First-principles data

## ReSSe (space group P-3m1)
LDA+SOC results
remark: doubtful: it includes the strain energy of another functional's geometry
formation energy: -0.22 eV per atom

## GaCuGe (space group F-43m)
RPA@r²SCAN results
formation energy: 0.05 eV per atom

## Cu$_2$C$_4$N$_2$H$_4$IBr (space group P1)
PET-MAD-S 1.6+D3(BJ) (machine-learned potential) results
formation energy: -0.13 eV per atom

## YScIn2N4 (space group C2/m)
GGA-PBEsol results
formation energy: -0.87 eV per atom

## ordered Ta$_{1.5}$Nb$_{0.5}$Rh$_2$In (space group Amm2)
r²SCAN+rVV10 results
remark: doubtful: it includes the strain energy of another functional's geometry
formation energy: -0.45 eV per atom

## La$_3$ZnO (space group Pm-3m)
HSE06 hybrid DFT results
formation energy: -1.28 eV per atom

## InMnCo$_2$ (space group Fm-3m)
RPA@PBEsol results
remark: doubtful: it includes the strain energy of another functional's geometry
formation energy: 0.02 eV per atom

## CoNiRu4 (space group P4/mmm)
HSE06 hybrid DFT results
formation energy: 0.37 eV per atom

## La$_2$OS$_2$ (space group Ibam)
GGA-PBEsol results
formation energy: -2.71 eV per atom

## CsZnSb (space group P63/mmc)
HSE06 hybrid DFT results
formation energy: -0.47 eV per atom

## Zr$_3$HfO (space group Pm-3m)
MACE-MPA-0 (machine-learned potential) results
formation energy: -1.13 eV per atom

## Y$_2$BaSe$_3$ (space group P-3m1)
optB86b-vdW results
formation energy: -1.95 eV per atom